| compound | symmetry | case | theory | remark | result |
|---|---|---|---|---|---|
| solid HfF4 | C2/c | etch reaction HfF4(s) + 3 HCl(g) → HfFCl3(g) + 3 HF(g) | RPBE//r2SCAN+rVV10 | only r2SCAN+rVV10 has a lab check's verdict | net reaction energy per atom removed 1.14 eV |
| gas-phase ion-pair dissociation e⁻ + SiClI → SiI⁺ + Cl⁻ + e⁻ | - | - | r2SCAN-D4//ωB97X-D3(BJ) | not checked against measurements | thermochemical reaction threshold ΔE(0 K) 8.06 eV |
| zinc-blende BP | F-43m | Sb on P's site, neutral | HSE06 (partly with r2SCAN force constants) + T-matrix | not checked against measurements | ν_res for phonon scattering 4.5 THz |
| the aqueous cleavage of the Ge-H bond of Ge(SiH3)3-H (a cluster model of SiGe) by water | - | 3 further explicit waters, in pure water, direct path with no adduct | ωB97M-V/C-PCM//B3LYP-D4 | this method missed its lab check; ωB97M-V's barriers for Ge and SiGe are far above those from measured etch rates | Gibbs free energy barrier at 25 °C (largest rise from the reactants or any preceding minimum) 219.5 kJ mol⁻¹; log₁₀(k_TST/s⁻¹) per bond (pure H₂O, 25 °C) -25.7 |
| clean (111) surface of copper in comparison with amorphous Al2O3 bearing 7.2 OH per square nanometer | - | initial uptake of trimethylaluminium after the inhibitor acetic acid (100 Pa; a full layer wherever it stays), precursor supplied at 10 Pa | transition-state theory on rev-vdW-DF2//r2SCAN+rVV10 (no better than guessing on published processes) | this method missed its lab check on sticking probabilities; first steps on ideal surfaces, not a film's selectivity; one patch of a glass that a learned potential made; the slab has a lower form; this approach missed its lab check on selectivity; uptake on Al2O3 is rough; uptake on Cu(111) is rough | base-10 logarithm of the uptake rate on Cu(111) relative to Al2O3 at 150 °C 2.4; base-10 logarithm of the uptake rate on Cu(111) relative to Al2O3 at 250 °C 2.2 |
| SiH2(NEt2)2 adsorbed on 4H-SiC(0001), with one OH on each top Si atom | - | molecular adsorption, coverage 0.56 nm⁻² | r2SCAN+rVV10 | not checked against measurements; an idealized termination | adsorption energy E_ads (negative = exothermic) -0.66 eV |
| gas-phase dissociation InF3(CO)⁻ → InF2(CO)⁻ (as loosely held pieces) + F | - | - | ωB97M-V//ωB97X-D3(BJ) | not checked against measurements; the ion is at best metastable | fragmentation energy at 0 K 3.43 eV |
| bare (111)-oriented copper surface | - | C atom (in C8H8O2Ru; bonded to H, 2 C and Ru; one of 4 alike) of reacted tricarbonyl(1,3-cyclohexadiene)ruthenium (split into C8H8O2Ru (on Cu) and CO (on Cu)), surface coverage 1.14 nm⁻² | RPBE ΔSCF on r2SCAN+rVV10 geometries | its lab check passed, but had no case like this; other products may be lower | C 1s XPS peak position on a Fermi-referenced binding-energy scale calibrated with one measured line 283.94 eV |
| GaN:Si (P63mc, [Si] = 1.2×10²¹ cm⁻³, 2.78% of N sites) | - | regularly spaced neutral dopants, constrained to the pristine r2SCAN cell, no SO coupling | TASK on r2SCAN geometries | not checked against measurements; the valence band edge is ill-defined | theoretical mean energy of the second-lowest majority-spin impurity band in the gap (above the valence band edge) 0.76 eV; theoretical bottom of the second-lowest majority-spin impurity band in the gap (above the valence band edge) 0.64 eV; theoretical top of the second-lowest majority-spin impurity band in the gap (above the valence band edge) 1.01 eV; filling of the second-lowest majority-spin impurity band in the gap 100 %; share on Si of the second-lowest majority-spin impurity band in the gap 22 %; proportion of the second-lowest in-gap impurity band localised on the neighbours of Si (majority spin) 25 % |
| hexagonal Laves phase LaOs2 | - | r2SCAN-relaxed structure | DFT-HSE06 | - | ⟨v_F⟩ 4.11 ×10⁵ m/s |
| gaseous [(CuF)2]⁻ | - | doublet, anion of: copper monofluoride dimer | ωB97X-D3(BJ) | - | harmonic normal-mode frequency no. 1 of 6 counted from the lowest 57 cm-1; harmonic normal-mode frequency no. 2 of 6 counted from the lowest 138 cm-1; harmonic normal-mode frequency no. 3 of 6 counted from the lowest 159 cm-1; harmonic normal-mode frequency no. 4 of 6 counted from the lowest 316 cm-1; harmonic normal-mode frequency no. 5 of 6 counted from the lowest 422 cm-1; harmonic normal-mode frequency no. 6 of 6 counted from the lowest 572 cm-1 |
| beta-silicon nitride | P6_3/m | N-site As, ground-state configuration in each charge state | DD-r2SCAN | not checked against measurements | trace of the relaxation volume tensor for q = +2, E_F at the VBM 14.9 Å3; defect relaxation volume in charge state +2 at E_F = E_CBM 19.4 Å3; linear strain dependence of the formation energy under in-plane biaxial tension on (001), defect charge +2, Fermi level pinned at the valence band edge -701 meV/%; first derivative of the defect formation energy with respect to tensile strain, [100] uniaxial stress, q = +2, Fermi level pinned at the top of the valence band -202 meV/% |
| hydroxylated (-111) surface of monoclinic HfO2 with 2.3 terminal OH/nm² and 2.3 bridging OH/nm² | - | band of the symmetric Mo-O stretch of O bonded to Hf and Mo (mixed with the skeletal bend at Hf bonded to seven O; one mode per cell) at the reacting site after the step O-H* + MoO2Cl2 → O-MoO2Cl* + HCl, supercell cross-section 1.3 nm² | rev-vdW-DF2 | not checked against measurements; the product may have lower forms | per-cell infrared absorption intensity for light polarized normal to the surface 56 km/mol |
| removal of one chlorine atom from an isolated ScCl3(CO) molecule to leave ScCl2(CO) | - | - | ωB97M-V//ωB97X-D3(BJ) | not checked against measurements | BDE at 0 K 4.78 eV |
| amorphous 1:3:2 indium-gallium-zinc oxide | - | O atom (bonded to 3 Ga; 2.89 Å from the defect) at an O vacancy (charge 0; the missing O was bonded to 1 In, 1 Ga and 2 Zn; nearest metals Ga at 1.5 Å, Zn at 1.5 Å, Zn at 2.3 Å, In at 2.7 Å and Ga at 3.4 Å) | DFT-r2SCAN | not checked against measurements; a learned potential made the glass; with the core hole its sign may differ | initial-state O 1s core-level shift (CLS) from the mean O binding energy in the defect-free film 0.68 eV; O 1s binding energy shift in the initial-state approximation, relative to the same atom without the defect -0.35 eV |
| the gas-phase dissociative ionization e⁻ + SnCl4(OMe2) → SnCl3(OMe2) + Cl⁺ + 2 e⁻ | - | - | r2SCAN-D4//ωB97X-D3(BJ) | not checked against measurements | thermochemical reaction threshold ΔE(0 K) 16.39 eV |
| cubic BAs | F-43m | vacancy of As, in its lowest form at each charge | DFT-HSE06 | the same atoms are lower as another defect; the spin is unsure; not checked against measurements | transition level ε(-/0) measured from the VBM 1.11 eV; pressure derivative of the (0/-1) level position above the valence-band maximum -1 meV/GPa; ∂(E_CBM − ε(0/-1))/∂P -6 meV/GPa |
| amorphous 1:1:2 indium-gallium-zinc oxide | - | Zn atom (neighbours O at 1.89, 1.92 and 1.97 Å; nearest metal Zn at 2.69 Å; 2.05 Å from the defect) at an O vacancy holding one H (charge 0; as H on metal; the missing O was bonded to 2 In and 2 Zn; nearest metals In at 1.9 Å, Zn at 2.0 Å, Zn at 2.2 Å, In at 2.7 Å and Zn at 3.5 Å) | DFT-r2SCAN | a learned potential made the glass; this form is never the stable one in HSE06 | s-like net spin within the atom's PAW radius -0.002 electrons; α minus β p-electron population in the atom's PAW sphere 0.007 electrons; on-site d spin population (PAW sphere) 0.015 electrons |
| interstitial H in amorphous In-Ga-Zn oxide (In:Ga:Zn = 2:1:2) | - | 161-atom sample no. 3, Fermi level at the conduction band minimum, against ½H2 | HSE06 (relaxed in HSE06) | a learned potential made the glass; the activation energy is too high, to judge by measurements | E_form,min + E_mig (long-range), charge +1 0.04 eV |
| dried amorphous SiO2, with strained, exposed Si and 1.4 free OH per nm² | - | C atom (bonded to 3 H and C; 1.8 Å below the adsorbate-free surface's top heavy atom) of intact adsorbed Hf(MeCp)2Me(OMe), coverage 0.69 per nm² | r2SCAN+rVV10 | one small patch, and a learned potential made the glass; the surface is metastable, as it has a lower form | C-H bond distance 1.09 Å; bond distance R(C–C) 1.49 Å |
| MeOH adsorbed on hydroxylated α-Al2O3(0001), with 15.3 bridging OH per nm² | - | molecular adsorption, coverage 0.73 nm⁻² | r2SCAN+rVV10 | not checked against measurements | adsorption energy E_ads (negative = exothermic) -0.73 eV |
| LiPtGa2 | Fm-3m | - | r2SCAN + SOC | not checked against measurements | product of bulk resistivity and electron mean free path, ρ₀λ, for constant mean free path 11.8 ×10⁻¹⁶ Ω m² |
| reaction Ru(cymene)(chd)* + O* → Ru(cyclo[C(C(CH3)2)CHCHC(CH3)CHCH])(chd)* + OH* on Ru(10-11) | - | chd: 1,3-cyclohexadiene, cymene: p-cymene | optB88-vdW//rev-vdW-DF2 | this method puts whole depositions too far uphill | surface reaction energy ΔE, each adsorbate in its own cell -2.25 eV |
| polar orthorhombic (Pca21) HfO2 with La on 12.5% of the cation sites, Ce on 6.25% of the cation sites and compensating vacancies on 3.12% of the O sites | - | stress-free, one quasi-random Hf26La4Ce2O62 cell, lowest unconstrained path found for polarization reversal in 32 formula units | r2SCAN+rVV10 | not checked against measurements; the polar phase is strongly distorted | ferroelectric switching barrier 20.8 meV per formula unit |
| non-crystalline In-Ga oxide of metal composition In:Ga = 2:1 | - | O atom (neighbours In at 2.14 Å (which has 7 O), In at 2.15 Å (5 O), In at 2.21 Å (6 O), In at 2.41 Å (6 O); 2.91 Å from the defect) at an O vacancy holding two H (charge 0; as two H on metals; the missing O was bonded to 4 In; nearest metals In at 2.1 Å, In at 2.2 Å, In at 2.6 Å, In at 2.6 Å and In at 3.5 Å) | LAK ΔSCF on r2SCAN geometries | not checked against measurements; a learned potential made the glass | oxygen 1s core-level binding energy minus its mean value in the film without defects -0.31 eV |
| free pair of neutral copper and germanium atoms | - | energetically most favorable electronic state identified | scalar-relativistic r2SCAN | - | ΔE from the lowest to the next-lowest electronic configuration found at R = 0.25 Å 0.93 eV; ΔE from the lowest to the next-lowest electronic configuration found at R = 0.3 Å 0.94 eV; ΔE from the lowest to the next-lowest electronic configuration found at R = 0.35 Å 0.92 eV; ΔE from the lowest to the next-lowest electronic configuration found at R = 0.4 Å 0.20 eV; ΔE from the lowest to the next-lowest electronic configuration found at R = 0.45 Å 0.28 eV; ΔE from the lowest to the next-lowest electronic configuration found at R = 0.8 Å 0.93 eV |
| zinc-blende SiGe | F-43m | Si-site Cu, an ordered alloy, charge 0, spin 1/2, about Cs symmetry, nucleus: Cu with 4 Ge at 2.33 to 2.39 Å, part of the defect, 2.39 Å from the atom with the most spin | DD-PBE0 on HSE06 geometries | not the lowest state that a search found; not HSE06's ground state; probably depends on the cell's size; a mean over unlike nuclei or directions; sensitive to the k-mesh | Voronoi spin population of the atom 0.148 electrons |
| amorphous InGaZnO4 (cooled at 270 K/ps) | - | In atom (neighbours O at 2.09, 2.10, 2.15, 2.18 and 2.27 Å; nearest metal Ga at 3.15 Å; 2.42 Å from the defect) at an O vacancy (charge +1; the missing O was bonded to 2 In and 2 Zn; nearest metals Zn at 1.8 Å, In at 2.0 Å, Zn at 2.1 Å, In at 2.4 Å and Ga at 3.4 Å) | HSE06 on r2SCAN geometries | a learned potential made the glass; it may ionize in a larger cell; this form is never the stable one in HSE06 | s-like net spin within the atom's PAW radius 0.008 electrons; α minus β p-electron population in the atom's PAW sphere 0.001 electrons; on-site d spin population (PAW sphere) 0.002 electrons |
| a single Ti adatom on Co(0001) | - | - | RPBE | - | nearest-neighbor Co distance at the lowest-energy site 2.27 Å; adatom height at the lowest-energy site, relative to the outermost atom of the clean surface 1.71 Å; q_Bader at the most stable adsorption site 0.94 e; Hirshfeld spin moment (absolute value) of the adsorbed atom at its global-minimum adsorption site 1.14 Bohr magnetons |
| Hf single atom on freestanding graphene with a V_6 hole (one C6 ring removed) edged by 6 substitutional O atoms | - | - | RPBE on r2SCAN+rVV10 geometries | the same calculation in r2SCAN+rVV10 missed its lab check; a lower state that displaces an atom of the sheet isn't counted | E_b at the lowest-energy site, relative to the free atom (positive = bound) 4.51 eV; energy at the global minimum site vs. adatom on the pristine sheet -3.63 eV |
| Ag_5/H:Si(100)-(2×1), each dimer atom singly H-capped | - | lowest-energy structure found, unreacted with the surface | DFT-PBEsol | the same calculation in r2SCAN+rVV10 missed its lab check; rests on an intact structure that is metastable against reacting with the surface | detachment energy of one atom to an isolated adatom 0.79 eV |
| tetragonal (P42/nmc) HfO2 doped with 3.12 at.% C (cation basis) | - | fully relaxed, single Hf31CO64 SQS | r2SCAN+rVV10 | not checked against measurements; the tetragonal cell is distorted, and is tetragonal only on average | shortest axis of the pseudocubic unit cell 5.045 Å; middle pseudocubic lattice parameter 5.076 Å; longest pseudocubic lattice parameter 5.192 Å |